First-principles data

* ordered HfSn0.5Si0.5O4 in #35: DFT-PBEsol (remark: doubtful: two programs disagree under PBEsol) static dielectric constant κ 29.8
* Hf2ZrSe4S2 in Cm: DFT-PBEsol (remark: doubtful) static dielectric constant κ 41.7
* Ra4AsP3H4 in #160: DFT-r2SCAN (remark: doubtful) static dielectric constant κ 13.9
* cubic YOH in F-43m: r2SCAN+D3(BJ) static dielectric constant κ 14.4
* InGaAl2N4 in R3m: DFT-PBEsol (remark: doubtful) static dielectric constant κ 10.4
* SrGaAlSe4 in P4/nbm: DFT-PBEsol static dielectric constant κ 10.5
* Ga4SiO8 in #12, (001) in-plane biaxial strain of +4.5%, no out-of-plane cell relaxation: DFT-PBEsol static dielectric constant κ 38.6
* BeCu2Cl4 in I-42m: DFT-PBEsol static dielectric constant κ 5.6
* ordered Mg0.5Cd0.5Se0.5Te0.5 in #9: DFT-r2SCAN static dielectric constant κ 8.6
* CuBS2 in P21: DFT-PBEsol (remark: doubtful) static dielectric constant κ 11.5
* RhAsSe in P213, -1.5% biaxial strain in the (111) plane: DFT-PBEsol static dielectric constant κ 25.9
* Mg6SO3Se2 in #1: DFT-PBEsol static dielectric constant κ 8.9
* NaCd2GaSeS3 in #8: DFT-PBEsol static dielectric constant κ 9.1
* scheelite-type BaMoO4 in #88: DFT-r2SCAN static dielectric constant κ 9.4 [measured: static permittivity 9.3 (ceramic, microwave frequency)]
* Rb2HfBr4I2 in #12, uniaxial strain ∥ [010]: +2.4%: DFT-PBEsol static dielectric constant κ 8.5
* KAgO2 in C2/c: r2SCAN+D4 static dielectric constant κ 6.1